Calculated properties

rhombohedral CdGe₂HgSr₄ in R-3m, under biaxial strain of -3% in the (11-20) plane, other dimensions fixed by DFT (PBEsol) -> average nearest-neighbor distance 3.235 Å, shortest bond length from Ge to its first coordination sphere 3.229 Å, distance from Ge to its farthest first-shell neighbor 3.331 Å
orthorhombic B₃GaN₂Sb₂ in Pmm2 by rVV10 -> atomic volume 16.0 A^3/atom